Computed values

monoclinic AuAg3Sn4 in P2/m was studied in RPBE, where its density of states N(E) averaged over approximately E_F ± 0.2 eV equals 0.400 states/eV per atom. monoclinic CrPtS4 in P2/m ([001] axis strained uniaxially by +1.5%) was studied in rev-vdW-DF2, where its magnetic moment equals 0.4 μB per atom. trigonal TiPt4Te6Se4 in P3m1 (under biaxial strain of +2.4% in the (0001) plane, other dimensions fixed) was studied in DFT (PBEsol), where its calculated band gap E_g equals 0.0 eV. TlBPAs in R3m was studied in DFT (PBEsol), where its lowest ω_opt(Γ) (< 0 if imaginary) equals 43.61 cm-1. trigonal MgCd2ZnO4 in P3m1 was studied in DFT (r2SCAN), where its calculated band gap E_g equals 0.8 eV. Within revPBE, cubic Sr2HfGeO6 in Fm-3m (lattice fixed to that of Sr2HfSnO6) is found to have a hole conductivity effective mass (directional harmonic mean) of 1.293 m_e. zinc blende Si0.5Ge0.5 (under biaxial strain of +1.5% in the (001) plane, other dimensions fixed) was studied in GLLB-SC (remark: doubtful: the result may have an error that comes from the set-up or the analysis), where its electron effective mass m* equals 0.29 m_e. Within SevenNet-0 (machine-learned potential), monoclinic BaTiO2S in Pm ([010] axis strained uniaxially by -2.4%) is found to have a strain-induced change in total energy of 2.869 meV/atom and a uniaxial stress (tension positive) of -2.107 GPa. Within DFT (PBE), 4H-SiC in P63mc ((0001) plane strained biaxially by -0.8%) is found to have a strain-induced change in total energy of 2.526 meV/atom and a mean in-plane normal stress in the tension-positive convention of -4.812 GPa. rhombohedral TiAgTeSe in R3m (under 8 GPa) was studied in PET-OMat-S (machine-learned potential), where its atomic volume equals 20 Å³ per atom. Within DFT (PBE), cubic MgCuMn4O8 in F-43m is found to have a magnetic moment of 0.6 μB per atom. Within DFT (PBE), K2LiOs2O6 in R-3 (-2.4% uniaxial strain along [0001], other dimensions held) is found to have a ⟨d_NN⟩ of 2.152 Å, a shortest bond length from O to its first coordination sphere of 1.998 Å and a d_max from O to its first coordination shell of 2.007 Å. GeSn2N4 in I-42d was studied in PET-MAD-S 1.6 (machine-learned potential), where its atomic volume equals 14 Å³ per atom. GaAlAsSb in P3m1 (-2% biaxial strain in the (0001) plane) was studied in rev-vdW-DF2, where its electron effective mass m* equals 0.30 m_e. Within DFT (PBE), monoclinic ordered PtGe0.25Si0.75 in Pm is found to have an enthalpy of formation of -0.6 eV atom⁻¹. NbMoCSi in R3m (-1.2% biaxial strain in the (11-20) plane) was studied in DFT (r2SCAN), where its unit cell dimension a equals 3.114 Å, its length of lattice vector c equals 19.04 Å, its density ρ equals 7.036 g/cc, its ⟨d_NN⟩ equals 2.251 Å, its shortest bond length from C to its first coordination sphere equals 2.100 Å and its d_max from C to its first coordination shell equals 2.176 Å. trigonal ordered MgS0.875Se0.125 in P3m1 ([0001] axis strained uniaxially by +0.5%) was studied in HSE06@PBE, where its calculated direct gap E_g,dir equals 3.687 eV. Na5LiSe6 in P-62m (at 1.5 GPa) was studied in DFT (LDA), where its atomic volume equals 22 Å³ per atom. monoclinic Ru3AuAlB7 in Pm ((001) plane strained biaxially by -2%) was studied in DFT (PBEsol), where its unit cell dimension a equals 3.948 Å, its unit cell dimension b equals 2.856 Å, its length of lattice vector c equals 10.70 Å, its density ρ equals 8.304 g/cc, its ⟨d_NN⟩ equals 1.976 Å and its shortest bond length from B to its first coordination sphere equals 1.799 Å. Within DFT (PBE), delta-Al3Ni2 is found to have a unit cell dimension a of 4.042 Å, a length of lattice vector c of 4.905 Å, a density ρ of 4.746 g/cc and a ⟨d_NN⟩ of 2.444 Å. Experimentally, Al3Ni2 (P-3m1) has a = 4.04 Å (δ, hP5) and a density of 4.9 g/cm³. Within hybrid DFT (HSE06), GeSi7 in Amm2 (on the lattice of SnSi7) is found to have a calculated direct gap E_g,dir of 1.320 eV. w-BAs was studied in DFT (PBEsol), where its lowest ω_opt(Γ) (< 0 if imaginary) equals 130.2 cm-1. Within optB88-vdW, orthorhombic HgPNI2 in Amm2 (remark: doubtful: the k-points may have missed a band edge, or a crossing of bands) is found to have an electron effective mass m* of 0.89 m_e. InHF2 in P4/mmm was studied in DFT (LDA), where its atomic volume equals 16 Å³ per atom.